Simulation summary

[DFT-HSE06] Mo₂NbPt (space group Ama2, orthorhombic), (110) surface, t_film = 6.1 Å: calculated band gap = 0.00 eV